First-principles data

Task: estimate the r²SCAN+U result for the calcium nickel titanium oxide CaNiTi$_2$O$_6$ (C2/c, #15).
Answer: bulk modulus 61 GPa

Q: What does r²SCAN give for WPd$_5$Au$_4$ intermetallic (P4/mmm, #123)?
A: The bulk modulus is 185 GPa.

Task: estimate the r²SCAN result for the yttrium rhodium arsenide Y$_2$RhAs (Amm2, #38).
Answer: bulk modulus 99 GPa

Task: estimate the r²SCAN result for Pd$_6$Au$_5$Bi intermetallic (Immm, #71).
Answer: bulk modulus 154 GPa